| Crystal | Case | Method | Remark | Orders of magnitude by which uptake on W(110) is faster than on SiO₂ at 150 °C | Orders of magnitude by which uptake on W(110) is faster than on SiO₂ at 250 °C | Orders of magnitude by which uptake on W(110) is faster than on SiO₂ at 350 °C |
|---|---|---|---|---|---|---|
| clean tungsten (110) versus OH-terminated amorphous SiO₂ (4.1 OH/nm²) | initial uptake of Hf(NO3)4 after the inhibitor acetylacetone (enol) (100 Pa; a layer with a one-molecule gap in each cell wherever it stays), precursor at 10 Pa | transition-state theory on rev-vdW-DF2//r²SCAN+rVV10 (no better than guessing on published processes) | this method missed its lab check on sticking probabilities; first steps on ideal surfaces, not a film's selectivity; one patch of a glass that a learned potential made; the slab has a lower form; this approach missed its lab check on selectivity; uptake on W(110) may be too high | 4.7 | 5.0 | 5.2 |